Simulation summary

crystal & symmetry & case & method & maximum S²σ/τ at 300 K [×10¹⁰ W/(m K² s)] & maximum S²σ/τ at 600 K [×10¹⁰ W/(m K² s)] & maximum S²σ/τ at 900 K [×10¹⁰ W/(m K² s)] \\
\hline
3R-MoSSe & R3m & hole carriers & HSE06 + SOC & 3.7 & 10 & 23 \\